pyrite-type ZnS2: theory against experiment

Band gap: calculated: PBEsol 1.30 eV; DD-RSH-CAM with spin-orbit coupling, on the r2SCAN structure 2.80 eV; r2SCAN 1.81 eV; LDA 1.21 eV; rev-vdW-DF2 1.36 eV; HSE06+D3 2.53 eV; HSE06 2.50 eV; PBE0 3.20 eV; MS2 1.94 eV; PBE+D3 1.40 eV; DD-r2SCANH with spin-orbit coupling 2.68 eV; G0W0@HSE06, on the r2SCAN structure 2.96 eV; RPBE 1.44 eV; BLYP 1.29 eV | experiment: 2.7 eV
Lattice constant a: calculated: LDA 5.828 Å; HSE06 5.962 Å; rev-vdW-DF2 5.956 Å; optB88-vdW 5.995 Å; RPBE 6.08 Å; B3LYP 6.078 Å; r2SCAN0 5.941 Å; PBEsol 5.889 Å; vdW-DF2 6.19 Å; PBE 5.997 Å; PBE0 5.959 Å; r2SCAN 5.95 Å; PBE+D3 5.911 Å; rVV10 6.035 Å | experiment: 5.954 Å (pyrite, synthesized under high pressure)